Compound & System & Functional & Remark & Result \\
\hline
the reaction SiHCl3* → SiHCl2* + Cl* on Si-terminated TaSi2(10-12) precovered with 7.9 Br per nm² & 1.53 nm² cell & harmonic transition-state theory on optB88-vdW//rev-vdW-DF2 & the same calculation in rev-vdW-DF2 missed its lab check on clean surfaces' barriers; the layer has a lower arrangement that the search missed; the surface itself rearranges; the layer rearranges into a higher form than its reference, and a lower one may exist; may include a further rebuilding of the surface; only an estimate, as no saddle converged & log10 γ (reaction probability per gas-phase collision with the surface, no blocking by the layer, 300 °C) -22.3 \\
SiHCl$_3$* → SiCl$_3$* + H* step on RhSi(011) with Si termination, MnP prototype, axes b < a < c, and 20.2 Rh per nm² preadsorbed & A = 1.58 nm² & harmonic transition-state theory on r2SCAN+rVV10//rev-vdW-DF2 & the same calculation in rev-vdW-DF2 missed its lab check on clean surfaces' barriers; the path may rise further; only an estimate, as no saddle converged; may be too fast, as any rise to the separated fragments isn't counted; further bonds break past the saddle & log10 of the reactive sticking coefficient at 300 °C 0.0 \\
reaction Ni(EtCp)2* → Ni(cyclo[C(CHCH3)CHCHCHCH])(EtCp)* + H* on Ni/Si-terminated NiSi(111) precovered with 3.9 I per nm² & A = 1.54 nm² & harmonic transition-state theory on optB88-vdW//rev-vdW-DF2 & the same calculation in rev-vdW-DF2 missed its lab check on clean surfaces' barriers; the layer rearranges into a higher form than its reference, and a lower one may exist; any barrier to entering the layer is left out; may be too fast, as any rise to the separated fragments isn't counted & log10 γ (reaction probability per gas-phase collision with the surface, no blocking by the layer, 300 °C) 0.0 \\
reaction MoHCp(CO)3* → MoCp(CO)3* + H* on Mo(110) precovered with 9.1 CO per nm² & A = 1.75 nm² & harmonic transition-state theory on rev-vdW-DF2 & this method missed its lab check on clean surfaces' barriers; any barrier to entering the layer is left out; may be too fast, as any rise to the separated fragments isn't counted & log10 γ (reaction probability per gas-phase collision with the surface, no blocking by the layer, 300 °C) 0.0 \\
reaction Rh(C2H4)2(acac)* → Rh(C2H4)2* + acac* on Rh(211) precovered with 5.6 Al per nm² & 1.78 nm² cell, acac: acetylacetonate & harmonic transition-state theory on rev-vdW-DF2 & this method missed its lab check on clean surfaces' barriers; may be too fast, as any rise to the separated fragments isn't counted & log10 of the reactive sticking coefficient at 300 °C 0.0 \\
reaction Ru(PhEt)(chd)* → Ru(chd)* + PhEt* on Ru(10-15) precovered with 5.9 O per nm² & 1.69 nm² cell, PhEt: ethylbenzene, chd: 1,3-cyclohexadiene & harmonic transition-state theory on rev-vdW-DF2 & this method missed its lab check on clean surfaces' barriers; the layer rearranges into a higher form than its reference, and a lower one may exist; the search may have missed a lower arrangement of the layer; may be too fast, as any rise to the separated fragments isn't counted & log10 γ (reaction probability per gas-phase collision with the surface, no blocking by the layer, 300 °C) 0.0 \\
reaction Ir(EtCp)(chd)* → Ir(cyclo[C(CHCH3)CHCHCHCH])(chd)* + H* on Ir(211) precovered with 1.6 (EtCp) per nm² & 1.82 nm² cell, chd: 1,3-cyclohexadiene & harmonic transition-state theory on rev-vdW-DF2 & this method missed its lab check on clean surfaces' barriers; may be too fast, as any rise to the separated fragments isn't counted & log10 γ (reaction probability per gas-phase collision with the surface, no blocking by the layer, 300 °C) 0.0 \\
the reaction SiHCl3* → SiHCl2* + Cl* on Ni-terminated δ-Ni2Si(100) (axes b < a < c) precovered with 13.4 Si per nm² & 1.05 nm² cell & harmonic transition-state theory on RPBE//rev-vdW-DF2 & - & log10 of the reactive sticking coefficient at 300 °C -12.3 \\
reaction Ti(N(CH3)2)3(Cp)* → Ti(cyclo[CCHCHCHCH])(N(CH3)2)3* + H* on Si-terminated C54-TiSi2(111) precovered with 7.7 CH3 per nm² & A = 1.82 nm² & harmonic transition-state theory on RPBE//rev-vdW-DF2 & the barrier may be too high, as the path starts above the reactants' lowest state; the surface itself rearranges; the layer rearranges into a higher form than its reference, and a lower one may exist; may be too fast, as any rise to the separated fragments isn't counted & log10 γ (reaction probability per gas-phase collision with the surface, no blocking by the layer, 300 °C) -59.8 \\
dissociation of adsorbed SiHCl$_3$ into adsorbed SiHCl$_2$ and Cl on F-covered, Si-terminated tetragonal MoSi$_2$(112) (14.5 F nm⁻²) & A = 1.24 nm² & harmonic transition-state theory on rev-vdW-DF2 & this method missed its lab check on clean surfaces' barriers; the layer has a lower arrangement that the search missed; the surface itself rearranges; the layer rearranges into a higher form than its reference, and a lower one may exist; may include a further rebuilding of the surface & log10 γ (reaction probability per gas-phase collision with the surface, no blocking by the layer, 300 °C) -28.9 \\
the reaction Ni(Me-amd)2* → Ni(CH3NC(CH3)NCH2)(Me-amd)* + H* on Al/Ni-terminated NiAl(110) precovered with 12.2 Al per nm² & 1.64 nm² cell, Me-amd: N,N'-dimethylacetamidinate & harmonic transition-state theory on rev-vdW-DF2 & this method missed its lab check on clean surfaces' barriers; the surface itself rearranges; may be too fast, as any rise to the separated fragments isn't counted & log10 of the reactive sticking coefficient at 300 °C 0.0 \\